According to r²SCAN, Zn₂Zr₄O(100) surface in Fd3̄m has a surface energy of 1.9 J/m². At the AMSET (on HSE06's bands) level, clausthalite (PbSe) (wavelength: 850, thickness: 600, diameter: 5, bias: 1.2, gap: HSE06, bands: hse06, shift: 0.11) (remark: with an input set by hand) shows a mobility of electrons in the photodiode of 1054.7 cm²/(V s) and a mobility of holes in the photodiode of 954.4 cm²/(V s). According to r2SCAN, quasi-harmonic to first order, SnCr₄Se₈ in F4̄3m has a mean linear thermal expansion at 300 K by r2SCAN of 10.2 10⁻⁶/K, a mean linear thermal expansion from 300 to 1000 K by r2SCAN of 10.6 10⁻⁶/K, a mean Grüneisen parameter at 300 K by r2SCAN of 0.923 and a thermal pressure coefficient at 300 K by r2SCAN of 1.54 MPa/K. According to G0W0@r2SCAN, SnCuLi₂ in Fm3̄m has a lifetime of electrons at 2 eV by G0W0 of 10.3 fs, an inelastic mean free path of electrons at 2 eV by G0W0 of 13.2 nm, an inelastic mean free path of electrons at 5 eV by G0W0 of 2.7 nm, a lifetime of holes at 2 eV by G0W0 of 9.5 fs and an inelastic mean free path of holes at 2 eV by G0W0 of 4.6 nm. According to strained cells' stresses (r2SCAN), hexagonal Mg₃BN₃ has a longitudinal modulus, as AMSET was given it of 164 GPa. According to r²SCAN, AlZr₃O in Pm3̄m (remark: the magnetic order is undecided) has a magnetic moment of 0.2 μB per atom. At the r²SCAN level, C40 NbSi₂(0001) surface shows a work function of 4.0 eV. When NbSi2 (P6222) is measured, the work function is 4.18 eV (298 K). According to r2SCAN+rVV10, AlZnSbTe in Pmm2 has a bulk modulus of 53 GPa.